Simulation summary

| Crystal | Symmetry | Case | Theory | Remark | Result | observed |
|---|---|---|---|---|---|---|
| tetragonal ordered WNbGe1.5Si2.5 | P4mm, #99 | - | r²SCAN | - | mass density 8.645 g/cm³; mean nearest-neighbor separation 2.656 Å; lattice constant a 4.641 Å; lattice constant c 8.130 Å; ⟨dNN⟩ (Nb site, 10-fold coordination) 2.701 Å | - |
| tetragonal SrPdCuGe2 | I-4m2, #119 | - | GGA-PBEsol | - | elastic constant C33 124.1 GPa; elastic constant C44 36.54 GPa; Hill-averaged Poisson ratio 0.321; longitudinal wave speed cL in a polycrystal 4.300 km/s; aggregate shear-wave velocity VS 2.208 km/s; elastic Debye temperature θD 277.0 K | - |
| rhombohedral TiGaO3 | R-3, #148 | - | r²SCAN | - | DOS within ~0.2 eV of EF 0.400 states/eV per atom; spin polarization around the Fermi energy 100 %; maximum local spin moment 0.722 μ_B | - |
| trigonal Ce2N2Se | P-3m1, #164 | (0001)-plane biaxial strain: -3% | r2SCAN+rVV10+SOC | - | strain energy per atom 26.37 meV atom⁻¹; ⟨σ∥⟩ (tension positive) -8.092 GPa | - |
| K3VO4 | I-42m | -1% biaxial strain in the (001) plane | GGA-PBEsol | - | lowest optical phonon frequency at Γ (imaginary shown as negative) 66.02 cm-1; direction-averaged optical dielectric constant 2.624; directionally averaged long-wavelength refractive index 1.620; optical birefringence (extraordinary minus ordinary) 0.004 | - |
| TiRu2PtAl2 | Cmmm | - | WC | - | computed Eg 0.0 eV | - |
| monoclinic Pt4AlGe3 | Pm, #6 | - | GGA-PBEsol | - | mass density 13.36 g/cm³; mean nearest-neighbor separation 2.485 Å; lattice constant a 5.658 Å; unit-cell parameter b 3.685 Å; lattice constant c 6.111 Å; lattice angle β of the conventional cell 90.14 degrees | - |
| hexagonal zinc telluride (ZnTe) | P6_3mc, #186 | P = 1 GPa | HSE | - | lowest optical phonon frequency at Γ (imaginary shown as negative) 26.46 cm-1 | - |
| tetragonal FeCo2In4 | I4/mmm, #139 | - | PBEsol+SOC | doubtful | magnetization M 0.0 Bohr magnetons per atom | - |
| orthorhombic TaW3 | Immm, #71 | (001)-plane biaxial strain: +2% | r2SCAN+SOC | - | volume per atom 17 Å^3/atom | - |
| PbTiO3 | P21/m | - | GGA-PBEsol | without LO-TO splitting | highest phonon wavenumber at q = 0 (without LO–TO splitting) 797 cm-1 | PbTiO3 (tetragonal, P4mm): highest zone-centre phonon = 794 cm⁻¹ (single crystal, A1(LO3) mode, Raman) |
| hexagonal delafossite ScCuO2 | - | under uniaxial strain of -3% in the [1-100] direction, other dimensions fixed | GGA-PBEsol | - | strain energy per atom 7.991 meV atom⁻¹; σ (uniaxial, tension positive) -6.936 GPa | - |